r2SCAN+rVV10 run on double perovskite Sr2AlTaO6 in Fm-3m, Cu substituting for Ta, 1 in 4 finished: computed widest gap near the Fermi level = 3.794 eV, computed gap between filled and empty levels = 0.161 eV
PET-OMat-S (machine-learned potential) run on CdHgSTe in Pm, neutral Te-on-S antisite (next to 2 Cd and 2 Hg), 24-atom cell, from the pure elements finished: defect formation energy = 0.22 eV